Calculated properties

[r²SCAN+rVV10] pristine RuAl(110), surface Al atom (bonded to 6 Ru and 3 Al, and to S of the adsorbate; level with the adsorbate-free surface's top heavy atom) beside adsorbed atomic S, coverage 1.00 × 10¹⁴ cm⁻²: shortest bond length Al-Ru = 2.54 Å, longest bond length Al-Ru = 2.69 Å, shortest bond length Al-Al = 2.91 Å, longest bond length Al-Al = 3.00 Å, bond length Al-S (to the adsorbate) = 2.40 Å
[CCSD(T)//PBE0-D3(BJ)] the gas-phase reaction SiH3(NEt2) → SiH2(NEt2) + H: bond dissociation enthalpy at 298 K = 372.1 kJ/mol
[DFT-r2SCAN] AlIr [#221], unsupported (100) film with a thickness of 3.14 nm, made, 21-atomic-layer slab, Al termination on both surfaces, 300 K, current ∥ [010], atomic-sphere projection (remark: magnetic here, unlike the bulk, perhaps spuriously): share of the ballistic conductance (layer 7 from the top, Al) = 0.4 %, share of the ballistic conductance (layer 8 from the top, Ir) = 8.7 %, share of the ballistic conductance (layer 9 from the top, Al) = 0.4 %, share of the ballistic conductance (layer 10 from the top, Ir) = 8.8 %, share of the ballistic conductance (layer 11 from the top, Al) = 0.4 %
[DFT-PBEsol] BPd2 [#58] (remark: not checked against measurements): squared Drude plasma energy (along a) = 34.4 eV², squared Drude plasma energy (along b) = 47.9 eV², squared Drude plasma energy (along c) = 16.1 eV²
[DFT-r2SCAN] GaInO4Zn [#10], Mn(Ga), cation-ordered supercell, global-minimum configuration found per charge state (remark: the supercell may bias an open shell's anisotropy; not checked against measurements): lowest principal value of the elastic dipole (positive if it expands the crystal) (charge 0) = -1.7 eV, middle principal value of the elastic dipole (positive if it expands the crystal) (charge 0) = 2.1 eV, highest principal value of the elastic dipole (positive if it expands the crystal) (charge 0) = 3.1 eV
[rev-vdW-DF2] α-Al2O3 (surface orientation (0001), no adsorbates), ordered monolayer of the carboxylic acid C19H38O2 (R-COOH → RCOO* + H*, R = octadecyl, H* on a surface anion) (remark: this kind of calculation missed its lab check; at one density or more, a surface atom has sunk, which raises the work function, and another form may be as low): packing density with the lowest energy per molecule (out of 2.56, 3.41 and 5.11) = 3.41 molecules/nm²
[r²SCAN-D4//ωB97X-D3(BJ)] the gas-phase dissociative electron attachment e⁻ + SiI → Si⁻ + I (remark: not checked against measurements): thermochemical threshold energy at 0 K = 1.61 eV
[r²SCAN+rVV10] bare copper(100), butanethiol adsorbed, lateral cell area: 1.01 nm²: change in the cell's dipole moment on adsorption (positive if its positive end points outward) = 0.56 e Å, change in work function on adsorption = -1.02 eV, zero-point correction to the adsorption energy = -0.01 eV, harmonic entropy of adsorption (250 °C, 1 bar) = -175 J/(mol K)
[PBEsol on HSE06 geometries] baddeleyite-type HfO2, Al(Hf), charge +1, spin 1, about C1 symmetry, nucleus: O with 3 Hf at 2.05 to 2.15 Å, 4.65 Å from the atom with the most spin (remark: a lower, rearranged state exists): isotropic ¹⁷O hyperfine coupling a = -4.52 MHz, axial ¹⁷O hyperfine coupling b (A∥ = a + 2b) = -8.43 MHz, net spin on the atom (in its Voronoi cell) = 0.110 electrons
[ωB97M-V//r²SCAN+rVV10] LiF(100), reaction LiH* → Li vacancy + LiH(g) at a top Li atom (originally bonded to 5 F), lateral cell area of 1.18 nm² (remark: not checked against measurements): desorption energy of the etch product = 3.57 eV
[rev-vdW-DF2] AlCpCl adsorbed on Al-terminated Al3Ta(110): shortest bond from adsorbate Al to surface Ta = 2.61 Å, shortest bond from adsorbate Al to surface Al = 2.84 Å, shortest bond from adsorbate Cl to surface Al = 2.47 Å, longest Al-C bond length within the adsorbate = 2.44 Å, longest C-C bond length within the adsorbate = 1.45 Å, Al-Cl bond length within the adsorbate = 2.32 Å
[RPBE] interstitial C atom at the (211) twin interface of WSi2 (C11b), A = 0.85 nm² per solute (remark: not checked against measurements): Rice-Wang change in the work of separation per solute atom (negative if embrittling) (solute left where the cleavage finds it) = -0.77 eV